Relaxed structures from a DFT study of a single Al adatom at an A step (with a square microfacet), with Zn in every second site of its edge, of Al(111)

They can include metastable forms and reference structures, such as a clean host or a free molecule. Learned potentials proposed many of the starting structures, and made any amorphous part.

A clean slab (Al78Zn2), relaxed in r2SCAN+rVV10 with the first 40 atoms held:
80
Lattice="11.284 0 0 0 11.6313 0 0 0 24.7" pbc="T T F"
Al 0 1.368 2
Al 2.821 1.368 2
Al 5.642 1.368 2
Al 8.463 1.368 2
Al 1.411 10.605 2.484
Al 4.231 10.605 2.484
Al 7.053 10.605 2.484
Al 9.874 10.605 2.484
Al 0 8.21 2.968
Al 2.821 8.21 2.968
Al 5.642 8.21 2.968
Al 8.463 8.21 2.968
Al 1.411 5.816 3.451
Al 4.231 5.816 3.451
Al 7.053 5.816 3.451
Al 9.874 5.816 3.451
Al 0 3.421 3.935
Al 2.821 3.421 3.935
Al 5.642 3.421 3.935
Al 8.463 3.421 3.935
Al 1.411 1.026 4.419
Al 4.231 1.026 4.419
Al 7.053 1.026 4.419
Al 9.874 1.026 4.419
Al 0 10.263 4.903
Al 2.821 10.263 4.903
Al 5.642 10.263 4.903
Al 8.463 10.263 4.903
Al 1.411 7.868 5.387
Al 4.231 7.868 5.387
Al 7.053 7.868 5.387
Al 9.874 7.868 5.387
Al 0 5.473 5.87
Al 2.821 5.473 5.87
Al 5.642 5.473 5.87
Al 8.463 5.473 5.87
Al 1.411 3.079 6.354
Al 4.231 3.079 6.354
Al 7.053 3.079 6.354
Al 9.874 3.079 6.354
Al 2.825 0.674 6.878
Al 5.638 0.674 6.878
Al 8.467 0.674 6.878
Al 11.28 0.674 6.878
Al 1.411 9.925 7.32
Al 4.231 9.929 7.325
Al 7.053 9.925 7.32
Al 9.874 9.929 7.325
Al -0.001 7.53 7.794
Al 2.822 7.53 7.794
Al 5.641 7.53 7.794
Al 8.464 7.53 7.794
Al 1.411 5.14 8.264
Al 4.231 5.128 8.269
Al 7.053 5.14 8.264
Al 9.874 5.128 8.269
Al 0.009 2.743 8.731
Al 2.812 2.743 8.731
Al 5.651 2.743 8.731
Al 8.454 2.743 8.731
Al 1.411 0.306 9.392
Al 4.231 0.341 9.436
Al 7.053 0.306 9.392
Al 9.874 0.341 9.436
Al 2.825 9.562 9.784
Al 5.638 9.562 9.784
Al 8.467 9.562 9.784
Al 11.28 9.562 9.784
Al 1.411 7.195 10.233
Al 4.231 7.196 10.233
Al 7.053 7.195 10.233
Al 9.874 7.196 10.233
Al 0.004 4.815 10.685
Al 2.817 4.815 10.685
Al 5.646 4.815 10.685
Al 8.459 4.815 10.685
Zn 4.231 2.544 11.038
Zn 9.874 2.544 11.038
Al 1.411 2.457 11.136
Al 7.053 2.457 11.136

A clean slab (Al78Zn2), relaxed in PBEsol with the first 40 atoms held:
80
Lattice="11.3542 0 0 0 11.7036 0 0 0 24.8536" pbc="T T F"
Al 0 1.377 2.012
Al 2.839 1.377 2.012
Al 5.677 1.377 2.012
Al 8.516 1.377 2.012
Al 1.419 10.671 2.499
Al 4.258 10.671 2.499
Al 7.096 10.671 2.499
Al 9.935 10.671 2.499
Al 0 8.261 2.986
Al 2.839 8.261 2.986
Al 5.677 8.261 2.986
Al 8.516 8.261 2.986
Al 1.419 5.852 3.473
Al 4.258 5.852 3.473
Al 7.096 5.852 3.473
Al 9.935 5.852 3.473
Al 0 3.442 3.96
Al 2.839 3.442 3.96
Al 5.677 3.442 3.96
Al 8.516 3.442 3.96
Al 1.419 1.033 4.447
Al 4.258 1.033 4.447
Al 7.096 1.033 4.447
Al 9.935 1.033 4.447
Al 0 10.327 4.933
Al 2.839 10.327 4.933
Al 5.677 10.327 4.933
Al 8.516 10.327 4.933
Al 1.419 7.917 5.42
Al 4.258 7.917 5.42
Al 7.096 7.917 5.42
Al 9.935 7.917 5.42
Al 0 5.508 5.907
Al 2.839 5.508 5.907
Al 5.677 5.508 5.907
Al 8.516 5.508 5.907
Al 1.419 3.098 6.394
Al 4.258 3.098 6.394
Al 7.096 3.098 6.394
Al 9.935 3.098 6.394
Al 2.843 0.669 6.917
Al 5.673 0.669 6.917
Al 8.52 0.669 6.917
Al 11.35 0.669 6.917
Al 1.419 9.981 7.364
Al 4.258 9.988 7.37
Al 7.096 9.981 7.364
Al 9.935 9.988 7.37
Al -0.001 7.566 7.833
Al 2.839 7.566 7.833
Al 5.676 7.566 7.833
Al 8.516 7.566 7.833
Al 4.258 5.147 8.314
Al 9.935 5.147 8.314
Al 1.419 5.159 8.31
Al 7.096 5.159 8.31
Al 0.008 2.74 8.773
Al 2.831 2.74 8.773
Al 5.685 2.74 8.773
Al 8.508 2.74 8.773
Al 1.419 0.283 9.454
Al 4.258 0.327 9.514
Al 7.096 0.283 9.454
Al 9.935 0.327 9.514
Al 2.843 9.6 9.829
Al 5.672 9.6 9.829
Al 8.521 9.6 9.829
Al 11.349 9.6 9.829
Al 1.419 7.213 10.281
Al 4.258 7.211 10.281
Al 7.096 7.213 10.281
Al 9.935 7.211 10.281
Al 0.004 4.814 10.738
Al 2.835 4.814 10.738
Al 5.681 4.814 10.738
Al 8.512 4.814 10.738
Zn 4.258 2.528 11.09
Zn 9.935 2.528 11.09
Al 1.419 2.439 11.183
Al 7.096 2.439 11.183

A clean slab (Al78Zn2), relaxed in RPBE with the first 40 atoms held:
80
Lattice="11.4993 0 0 0 11.8532 0 0 0 25.1713" pbc="T T F"
Al 0 1.395 2.038
Al 2.875 1.395 2.038
Al 5.75 1.395 2.038
Al 8.625 1.395 2.038
Al 1.437 10.807 2.531
Al 4.312 10.807 2.531
Al 7.187 10.807 2.531
Al 10.062 10.807 2.531
Al 0 8.367 3.024
Al 2.875 8.367 3.024
Al 5.75 8.367 3.024
Al 8.625 8.367 3.024
Al 1.437 5.927 3.517
Al 4.312 5.927 3.517
Al 7.187 5.927 3.517
Al 10.062 5.927 3.517
Al 0 3.486 4.01
Al 2.875 3.486 4.01
Al 5.75 3.486 4.01
Al 8.625 3.486 4.01
Al 1.437 1.046 4.503
Al 4.312 1.046 4.503
Al 7.187 1.046 4.503
Al 10.062 1.046 4.503
Al 0 10.459 4.996
Al 2.875 10.459 4.996
Al 5.75 10.459 4.996
Al 8.625 10.459 4.996
Al 1.437 8.018 5.489
Al 4.312 8.018 5.489
Al 7.187 8.018 5.489
Al 10.062 8.018 5.489
Al 0 5.578 5.982
Al 2.875 5.578 5.982
Al 5.75 5.578 5.982
Al 8.625 5.578 5.982
Al 1.437 3.138 6.475
Al 4.312 3.138 6.475
Al 7.187 3.138 6.475
Al 10.062 3.138 6.475
Al 2.877 0.678 7
Al 5.747 0.678 7
Al 8.627 0.678 7
Al 11.497 0.678 7
Al 1.437 10.11 7.449
Al 7.187 10.11 7.449
Al 4.312 10.114 7.453
Al 10.062 10.114 7.453
Al 0 7.657 7.922
Al 2.875 7.657 7.922
Al 5.749 7.657 7.922
Al 8.625 7.657 7.922
Al 1.437 5.215 8.409
Al 4.312 5.204 8.416
Al 7.187 5.215 8.409
Al 10.062 5.204 8.416
Al 0.003 2.764 8.893
Al 2.872 2.764 8.893
Al 5.753 2.764 8.893
Al 8.621 2.764 8.893
Al 1.437 0.283 9.584
Al 4.312 0.314 9.605
Al 7.187 0.283 9.584
Al 10.062 0.314 9.605
Al 2.878 9.714 9.936
Al 5.746 9.714 9.936
Al 8.628 9.714 9.936
Al 11.496 9.714 9.936
Al 1.437 7.294 10.396
Al 4.312 7.299 10.398
Al 7.187 7.294 10.396
Al 10.062 7.299 10.398
Al 0.001 4.87 10.867
Al 2.874 4.87 10.867
Al 5.751 4.87 10.867
Al 8.623 4.87 10.867
Al 1.437 2.473 11.341
Zn 4.312 2.502 11.34
Al 7.187 2.473 11.341
Zn 10.062 2.502 11.34
